DFT results

Within r2SCAN, FeNi9Cu2 [P4/mmm] is found to have a nearest neighbours (Fe–Ni) of 2.47 Å, a nearest neighbours (Ni–Cu) of 2.47 Å and a nearest neighbours (Ni–Ni) of 2.47 Å.
Within r2SCAN, KCu3O2(AsO4)2 [C2/m] is found to have an energy of formation of -1.01 eV/atom.
Within r2SCAN, ZnBe2Se3 [Cc] is found to have a distance to the next valence band of 0.01 eV.
Within r2SCAN, ZnMnN [Cm] is found to have a states at the Fermi level of 0.37 per eV per atom.
Within r2SCAN, Mn2Pt9Bi [P4/mmm] is found to have a magnetisation of 0.62 T and a spin polarisation at Fermi level of 15 %.
Ti3ZnB4 [Pmmm] was studied in r2SCAN, where its states at the Fermi level equals 0.18 per eV per atom.
Within r2SCAN, BaMg4Ge3 [P4/mmm] is found to have a shear modulus of 44.8 GPa, a Young's modulus of 104 GPa, a Poisson ratio of 0.16, a density of 4.01 g/cm³, a hydrostatic bulk modulus of 51.6 GPa and a universal anisotropy index of 0.04.
NiPt12Zn3 [P4/mmm] was studied in r2SCAN, where its electrons per atom (filled shells, Ni 3d) equals 8.7, its band centre from the Fermi level (filled shells, Ni 3d) equals -1.96 eV, its electrons per atom (filled shells, Pt 5d) equals 9.0, its band centre from the Fermi level (filled shells, Pt 5d) equals -3.44 eV, its electrons per atom (filled shells, Zn 3d) equals 10 and its band centre from the Fermi level (filled shells, Zn 3d) equals -7.19 eV.